Calculated properties

At the HSE06 ΔSCF on r²SCAN+rVV10 geometries level, a surface Al atom (bonded to 3 N and F; 1.8 Å below the adsorbate-free surface's top heavy atom; Al-N 1.87 to 1.93 Å, Al-F 1.91 Å) beside intact adsorbed Hf(NMe2)4 on AlN(0001), with three F for every four top Al atoms (coverage 1.00 per nm²) (remark: its lab check passed, but had no case like this; the slab has an unscreened polarization field; partly dissociated, with a bond stretched by over 18%; the slab's own field lowers the top's lines by roughly 0.55 eV against the substrate's; its calibration, in a metal, may not carry over; a bond of the surface opens) shows a core-level Al 2p3/2 binding energy (from the vacuum level of the adsorbate-free surface, calibrated to one measured line) of 80.88 eV. At the r2SCAN level, the (111) Cu3 Pt1 surface [#221] (L1₂ structure, 17.0-Å-thick slab relaxed in the 1×1 cell, cleavage between layers separated by 2.13 Å, mixed Cu/Pt outer layers on both sides, the Cu atom lying 2.10 Å below the outermost atom) shows an outward displacement from the bulk site of 0.00 Å, a lateral displacement from the bulk site of 0.00 Å, a Bader charge of 0.25 e and a shortest Cu-Cu distance of 2.578 Å. At the HISS level, an O vacancy with added Cl near the interface of amorphous La2O3 on amorphous SiO2 (0.5 Å into the amorphous La2O3 from interface 1) (remark: one site in one model; not checked against measurements) shows a passivation reaction energy (negative if exothermic) exchanging atoms with Cl2 molecules (Fermi level at mid-gap of amorphous La2O3) of -2.77 eV and a passivation reaction energy (negative if exothermic) from HCl, releasing 1/2 H2 (Fermi level at mid-gap of amorphous La2O3) of -1.75 eV. According to rev-vdW-DF2, an ordered monolayer of the alcohol C8H18O (R-OH → RO* + H*, R = octyl, H* on a surface anion) on clean GaN(10-10) surface (areal density 3.04 nm⁻², 1-molecule supercell) (remark: this kind of calculation missed its lab check; such changes were mostly too negative) has a change in work function on coating (the step in the vacuum level, with no band bending) of -0.06 eV.